{"formula": "ordered PtS0.25Se1.25Te0.5", "sg": "Pm, No. 6", "case": "neutral Te vacancy (VTe) (site 2 of 2), 24-atom cell", "xc": "OFR2", "DOS within ~0.4 eV of EF [states/eV per atom]": 0.332}
{"formula": "Rh3Cu3S8", "sg": "R-3m, No. 166", "case": "P at the S position (PS) (next to 1 Cu and 3 Rh), 12.5% P", "xc": "mTASK", "DOS within ~0.4 eV of EF [states/eV per atom]": 0.630}
{"formula": "ScHfPt6", "sg": "P4/mmm, No. 123", "xc": "r2SCAN meta-GGA", "DOS within ~0.4 eV of EF [states/eV per atom]": 0.423}
{"formula": "TaSnPtS6", "sg": "P1, No. 1", "case": "vanadium at the Ta position, 1 in 4", "xc": "HSE06 hybrid DFT", "remark": "doubtful: the cells may differ in a second way, such as a distortion that only some of them made, so their differences needn't come from the stated change", "DOS within ~0.4 eV of EF [states/eV per atom]": 0.069}
{"formula": "MgLaAgSi2", "sg": "I-4m2, No. 119", "case": "neutral antisite Si on the Mg sublattice (SiMg), 25-atom cell", "xc": "DFT (PBEsol)", "DOS within ~0.4 eV of EF [states/eV per atom]": 0.425}
{"formula": "FeNi2W", "sg": "P4/mmm", "case": "Mn substituting for Fe, 25% Mn", "xc": "HSE06 hybrid DFT", "DOS within ~0.4 eV of EF [states/eV per atom]": 0.438}
{"formula": "CsCl-type YRh", "xc": "HSE06 hybrid DFT", "DOS within ~0.4 eV of EF [states/eV per atom]": 0.372}
{"formula": "MgZr2Pd9", "sg": "P4/mmm, No. 123", "xc": "r2SCAN-L", "DOS within ~0.4 eV of EF [states/eV per atom]": 0.498}
{"formula": "La2Zn7Ga", "sg": "P-4m2", "case": "neutral La vacancy, 30-atom cell", "xc": "HSE06 hybrid DFT", "DOS within ~0.4 eV of EF [states/eV per atom]": 0.431}
{"formula": "AuCu2AlS4", "sg": "I-42m, No. 121", "case": "Zn at the Al position (ZnAl), 1 in 4", "xc": "r2SCAN+SOC", "DOS within ~0.4 eV of EF [states/eV per atom]": 0.604}
{"formula": "Ti2CoCu3Al2", "sg": "Pm, No. 6", "xc": "DFT (PBEsol)", "DOS within ~0.4 eV of EF [states/eV per atom]": 0.691, "polycrystalline shear modulus in the Voigt-Reuss-Hill approximation [GPa]": 50.46, "Hill-averaged Young's modulus [GPa]": 135.6, "ν_VRH": 0.343}
{"formula": "NbTe5", "sg": "Cmcm, No. 63", "case": "Ta at the Nb position (TaNb), 1 in 6", "xc": "rVV10", "DOS within ~0.4 eV of EF [states/eV per atom]": 0.519}
{"formula": "TiVO4", "sg": "I-4m2, No. 119", "xc": "DFT-LDA", "DOS within ~0.4 eV of EF [states/eV per atom]": 0.515, "spin polarization near the Fermi level [%]": 67.82, "largest single-site spin moment (m_max) [μB]": 0.712}
{"formula": "rock-salt ScSe", "sg": "Fm-3m, No. 225", "xc": "rMS-RPBEl", "DOS within ~0.4 eV of EF [states/eV per atom]": 0.619}
{"formula": "Ni3Sn-type Ti3In", "case": "Na at the Ti position (NaTi), 16.7% Na", "xc": "AM05", "DOS within ~0.4 eV of EF [states/eV per atom]": 1.347}
{"formula": "Ti2VMo2", "sg": "R-3m, No. 166", "case": "Nb at the Ti position (Nb(Ti)), 1 in 14", "xc": "optPBE-vdW", "DOS within ~0.4 eV of EF [states/eV per atom]": 1.231}
{"formula": "6R-TaS2", "xc": "LAK", "remark": "doubtful: a reported test of magnetic order or of stability may not show what is said of it", "DOS within ~0.4 eV of EF [states/eV per atom]": 0.499}
{"formula": "CsCl-type RhIn", "sg": "Pm-3m", "case": "Si substituting for Rh, 1 in 16", "xc": "DFT (PBEsol)", "DOS within ~0.4 eV of EF [states/eV per atom]": 0.483}
{"formula": "YMoO4", "sg": "I41/amd, No. 141", "xc": "DFT (PBEsol)", "DOS within ~0.4 eV of EF [states/eV per atom]": 0.519, "spin polarization near the Fermi level [%]": 59.93, "highest Gamma-point phonon wavenumber of the calculated cell [cm-1]": 867.7, "largest single-site spin moment (m_max) [μB]": 0.425}
{"formula": "La2Rh5B4", "sg": "Fmmm, No. 69", "case": "Pt at the Rh position (PtRh) (site 1 of 3), 1 in 15", "xc": "r2SCAN meta-GGA", "DOS within ~0.4 eV of EF [states/eV per atom]": 0.362}
{"formula": "Pt2Pd7", "sg": "P-62m, No. 189", "xc": "HSE06 hybrid DFT", "DOS within ~0.4 eV of EF [states/eV per atom]": 1.256}
{"formula": "ordered Mg0.625Zn0.375", "sg": "P63/mcm, No. 193", "case": "Al at the Zn position (AlZn), 1 in 12", "xc": "r2SCAN meta-GGA", "DOS within ~0.4 eV of EF [states/eV per atom]": 0.339}
{"formula": "Pt9InSn2", "sg": "P4/mmm, No. 123", "case": "neutral Pt vacancy (VPt) (site 3 of 4), 24-atom cell", "xc": "rev-vdW-DF2", "DOS within ~0.4 eV of EF [states/eV per atom]": 0.490}
{"formula": "Ir4Cu3O12", "sg": "Im-3", "case": "neutral Cu vacancy, 38-atom cell", "xc": "HSE06 hybrid DFT", "remark": "doubtful: the run may have ended in a false, metastable or unconverged electronic or spin state", "DOS within ~0.4 eV of EF [states/eV per atom]": 0.318}